{"compound": "aqueous conversion of [Ni(C2H4NO2)2(H2O)2] (octahedral, triplet, ligand bound by 2 amine N and 2 carboxyl O) to [Ni(C2H4NO2)2(H2O)3] (octahedral, triplet, ligand bound by 2 amine N and 1 carboxyl O)", "system": "balanced by liquid water; ligand, in any protonation state: glycinate", "method": "PBE0-D3(BJ)/SMD//B3LYP-D4 with no outer waters", "remark": "not checked against measurements", "standard Gibbs energy change at 25 °C [kJ/mol]": 24.3}
{"compound": "Nb at the [1-10] Σ11 (113) symmetric tilt grain boundary in bcc Mo", "system": "areal solute density 1/0.99 nm⁻²", "method": "RPBE", "remark": "only its sign in r2SCAN was checked against measurements", "Rice-Wang change in the work of separation per solute atom (negative if embrittling) (solute left where the cleavage finds it) [eV]": 0.44}
{"compound": "reaction Ru(dmpd)* + H* → Ru* + Hdmpd* on Ru(10-11)", "system": "Hdmpd: 2,4-dimethyl-1,3-pentadiene, dmpd: 2,4-dimethylpentadienyl", "method": "optB88-vdW//rev-vdW-DF2", "remark": "the same calculation in rev-vdW-DF2 missed its lab check; close to its periodic image, so may depend on the cell's size; the saddle is only one stage's, and another may be higher; DFT didn't follow the whole path; an earlier saddle may be higher", "activation barrier from the separately adsorbed reactants [eV]": 1.50}
{"compound": "Sc-substituted wurtzite AlN (25% of all cation sites) with neighboring c-plane cation layers filled one by one", "system": "mechanically free, Al36Sc12N48 cell, homogeneous polarity inversion along the layered hexagonal pathway", "method": "r²SCAN", "remark": "the same calculation in r2SCAN+rVV10 missed its lab check; real films switch at far lower fields", "intrinsic coercive field from the path's steepest slope (forward) [MV/cm]": 24.9, "intrinsic coercive field from the path's steepest slope (backward) [MV/cm]": 25.1}
{"compound": "pristine InP(110)", "system": "surface In atom (bonded to 3 P, and to Cl of the adsorbate; 0.2 Å below the adsorbate-free surface's top heavy atom) beside reacted Cl2 (split into Cl (on In) and Cl (on P)), adsorption density 0.68 nm⁻²", "method": "r²SCAN ΔSCF on r²SCAN+rVV10 geometries", "remark": "its lab check passed, but had no case like this; its calibration, in a metal, may not carry over; other products may be lower", "core-level In 3d5/2 binding energy (from the vacuum level of the adsorbate-free surface, calibrated to one measured line) [eV]": 449.21}
{"compound": "extra Sb atom in organosilicate glass (SiCOH), CH2 bridge fraction 25%", "system": "q = +2, E_F = E_g/2 above the VBM, average of the lowest-energy sites of all cells", "method": "DD-PBE0 on r²SCAN geometries", "remark": "not checked against measurements; the glass is a bond-switching model", "solution energy (against a free Sb atom) [eV]": 3.08}
{"compound": "parallel bilayer of H-MoTe2 in AbA AbA stacking", "system": "sites labeled bottom to top, uppercase for anions and lowercase for cations", "method": "rev-vdW-DF2", "remark": "not checked against measurements; sensitive to the choice of valence shells", "energy relative to AbA BcB stacking [meV per unit cell]": 91.78, "interlayer spacing between the facing atomic planes [Å]": 4.170}
{"compound": "Si(001)-2x1:Cl containing one Ge atom in the subsurface position right below the reaction site", "system": "reaction SiCl2(g) + Cl* → SiCl3* (insertion in a surface bond) at a surface Si atom, A = 2.36 nm² per surface cell", "method": "transition-state theory on HSE06-D3(BJ)//r²SCAN+rVV10", "remark": "not checked against measurements", "log10 of the rate constant of crossing the barrier in s⁻¹ (from the adsorbed state, 800 °C)": 10.0, "log10 of the rate constant of crossing the barrier in s⁻¹ (from the adsorbed state, 1000 °C)": 10.2}
{"compound": "amorphous oxide with a metal composition of In:Ga:Zn = 3:1:1", "system": "O atom (bonded to 3 In and 1 Zn; 3.82 Å from the defect) at an O vacancy (charge +2; the missing O was bonded to 3 In; nearest metals In at 2.2 Å, In at 2.2 Å, In at 2.7 Å, In at 3.4 Å and In at 3.6 Å)", "method": "r²SCAN", "remark": "not checked against measurements; a learned potential made the glass; includes a lasting rearrangement of the glass; without the cell's charged background, about 0.2 eV higher per unit of positive charge; with the core hole its sign may differ", "initial-state O 1s binding-energy shift (relative to its element's mean in the defect-free film) [eV]": 0.14, "initial-state O 1s binding-energy shift (relative to the same atom without the defect) [eV]": 0.24}
{"compound": "amorphous InGaZnO4", "system": "O atom (bonded to 3 In and 1 Ga at 1.91 to 2.40 Å), defect-free, quenched sample 8", "method": "LAK on r²SCAN geometries", "remark": "such values missed their lab check; a learned potential made the glass", "quadrupole coupling C_Q of ¹⁷O [MHz]": 3.76}
{"compound": "amorphous In2O3", "system": "In atom (bonded to 5 O at 2.07 to 2.33 Å), defect-free, quenched sample 1", "method": "LAK on r²SCAN geometries", "remark": "such values missed their lab check, which had only other elements; a learned potential made the glass", "quadrupole coupling C_Q of ¹¹⁵In [MHz]": -244}
{"compound": "OH-terminated amorphous HfO2 (6.7 OH nm⁻²)", "system": "reaction O-H* + Hf(MeCp)2Me2 → O-Hf(MeCp)Me2* + MeCpH (Hf(MeCp)2Me2 = dimethylbis(methylcyclopentadienyl)hafnium) at a full inhibitor layer of (dimethylamino)trimethylsilane (bound by SiMe3(NMe2) + H* → SiC3H9* + C2H7N; 2.5 per nm²), A = 1.19 nm² per cell", "method": "optB88-vdW//r²SCAN+rVV10", "remark": "not checked against measurements; from a constrained structure, not a true saddle; one patch of a glass that a learned potential made", "transition-state energy (relative to the separated reactants) [eV]": 2.78, "activation barrier (from the adsorbed state) [eV]": 3.80, "shift of the transition-state energy by the inhibitor (inhibited less uninhibited surface, each at its best site) [eV]": 2.99}
{"compound": "Si(100)-(2×1):H with one H on each dimer atom", "system": "etch step (*Si)2(*SiH)GeF + HF(g) → (*Si)2GeF2 + *SiH2 (HF breaking the Ge-Si dimer bond; Ge in place of the reacting Si atom), surface area of 1.18 nm² per cell", "method": "rev-vdW-DF2//r²SCAN+rVV10", "remark": "r2SCAN+rVV10 missed its lab check on barriers", "activation barrier (from the adsorbed state) [eV]": 1.44, "transition-state energy (relative to the separated reactants) [eV]": 1.02, "reverse barrier [eV]": 1.63}
{"compound": "reaction 1/2 [RhCl(CO)2]2(g) + 1/3 H2(g) → Rh(s) + 2 CO(g) + 2/3 HCl(g) + 1/3 Cl(g)", "method": "optB88-vdW//rev-vdW-DF2", "remark": "this method missed its lab check, putting depositions too far uphill", "electronic reaction energy [eV]": 2.36, "reaction free energy with each gas at 1 bar (200 °C) [eV]": 0.82, "reaction free energy with each gas at 1 bar (300 °C) [eV]": 0.53, "reaction free energy with each gas at 1 bar (400 °C) [eV]": 0.24}
{"compound": "the gas-phase dissociative ionization e⁻ + MoCl3(NCMe)2 → MoCl3(NCMe) + MeCN⁺ + 2 e⁻", "system": "NCMe: acetonitrile", "method": "B2GP-PLYP-D3(BJ)//ωB97X-D3(BJ)", "remark": "not checked against measurements", "thermochemical threshold energy at 0 K [eV]": 13.21}
{"compound": "c-Ge (Fd-3m) containing 1.4×10²¹ In atoms per cm³ on lattice sites (3.12 at.%)", "system": "periodically repeated neutral dopants, lattice constants fixed at the undoped r2SCAN values, no SOC, L-point conduction band edge", "method": "TASK on r²SCAN geometries", "remark": "not checked against measurements", "shift of the valence band edge on doping (aligned at the host's cores) [eV]": 0.236, "spectral weight kept by the valence band edge [%]": 92, "share of the valence band edge on In [%]": 5.6, "shift of the conduction band edge on doping (aligned at the host's cores) [eV]": 0.123, "spectral weight kept by the conduction band edge [%]": 90, "share of the conduction band edge on In [%]": 1.2}